Computed values

Q: What does r2SCAN give for Ba<sub>2</sub>AlNbO<sub>6</sub> (barium aluminum niobium oxide) (R-3m)?
A: The energy above hull is 37 meV/atom, the cohesive energy is 6.31 eV/atom and the density is 6.06 g/cm³.